We ran LAK on r²SCAN geometries on an O atom (bonded to 1 In and 2 Ga; 3.59 Å from the defect) at interstitial H (charge -1; as a hydroxyl; nearest metals Ga at 2.3 Å, Ga at 2.4 Å, Ga at 2.6 Å, Ga at 3.0 Å and In at 3.3 Å) in indium gallium oxide (amorphous, 1 In per 2 Ga) (remark: such values missed their lab check; a learned potential made the glass; metals trap two of the electrons, and in HSE06 such forms are almost never as stable as charge +1) and found that its NQCC C_Q for ¹⁷O is 5.18 MHz. When an O atom (bonded to 2 Ga and 1 Zn; 3.93 Å from the defect) at interstitial H (charge -1; as a hydroxyl; nearest metals Zn at 2.5 Å, Zn at 2.5 Å, Ga at 2.6 Å, Ga at 2.6 Å and Ga at 2.9 Å) in non-crystalline In–Ga–Zn oxide with [In]:[Ga]:[Zn] = 1:2:1 is calculated with HSE06 on r²SCAN geometries (remark: such values missed their lab check; a learned potential made the glass; metals trap two of the electrons, and in HSE06 such forms are almost never as stable as charge +1; includes a lasting rearrangement of the glass), the NQCC C_Q for ¹⁷O is 5.89 MHz.